DFT results

Formula; Space group; System; Functional; Result
SnPbZrTiO6; Pmm2; -; SevenNet-l3i5 (machine-learned potential); formation enthalpy -2.35 eV per atom
Ni7Si4; P-6m2; Cu_Ni (next to 3 Si), on 1 of 21 sublattice sites; GGA-PBEsol; DOS near EF (about ±0.4 eV) 0.479 states/eV per atom